Simulation summary

With N12, we obtain for In3Se2 in Fdd2, orthorhombic a density of electronic states g(E) within roughly 0.4 eV on either side of the Fermi level of 0.255 states/eV per atom.
With BLYP, we obtain for Ru3CoRh2Al6 in Cmmm, orthorhombic an enthalpy of formation of -0.82 eV atom⁻¹.
Calculations on LiBa2CuP2 in P-6m2, hexagonal with SevenNet-l3i5 (machine-learned potential) (remark: without LO-TO splitting) yield a maximum zone-center phonon frequency (no LO-TO splitting) of 406 cm^-1.
Calculations on a neutral Zr vacancy (site 2 of 2) in Zr2TiSiO8 in Cmm2 (48-atom cell, from the pure elements) with optB88-vdW (remark: doubtful: it includes the strain energy of another functional's geometry) yield a formation energy of 15.03 eV.
With PET-OMat-S (machine-learned potential), we obtain for VMnFeGa in F-43m, cubic (remark: without LO-TO splitting) a maximum zone-center phonon frequency (no LO-TO splitting) of 266 cm^-1.
Calculations on the (10-11) surface of CoPd in R-3m (9.1 Å film) with DFT-LDA yield a workfunction of 5.04 eV.
With GGA-PBEsol, we obtain for the ordered SnS0.2Se0.8 (100) surface in I4/mmm, tetragonal (8.4 Å thick film) a mean nearest-neighbour (NN) spacing of 2.733 angstrom, a slab thickness d between the centres of the outermost atoms of 7.844 angstrom and a min. internuclear distance of 2.636 angstrom.
With r2SCAN meta-GGA, we obtain for the Ca4Sb2N (100) surface in I4/mmm, tetragonal (4.7 Å thick film) a computed band-gap energy of 0.00 eV.